First-principles data

* HfO2 (amorphous, bare surface), surface Hf atom (bonded to 5 O, and to F of the adsorbate; 1.7 Å below the adsorbate-free surface's top heavy atom) beside reacted HF (split into F (on Hf) and H (on O)), coverage 0.84 × 10¹⁴ cm⁻²: r2SCAN on r2SCAN+rVV10 geometries (remark: one small patch, and a learned potential made the glass; other products may be lower) Bader charge of Hf (ground state) 2.67 e, Bader charge of Hf (with the core hole, counting its charge) 2.84 e